Calculated properties

r2SCAN+rVV10 gives the reaction Ru(EtCp)(dmpd) → C14H19Ru* + H* (by C-H scission; Ru(EtCp)(dmpd) = (2,4-dimethylpentadienyl)(ethylcyclopentadienyl)ruthenium) at a full inhibitor layer of 3-hexyne (bound by hexyne → C6H9* + ½ H2; 3.2 per nm²), less one molecule per cell, on clean (0001) surface of ruthenium (1.57 nm² cell) (remark: an unconfirmed saddle) a Bader charge of the reacting Ru atom at the transition state of 0.10 e, a Bader charge of the reacting C atom at the transition state of -0.31 e and a Bader charge of the reacting H atom at the transition state of -0.04 e.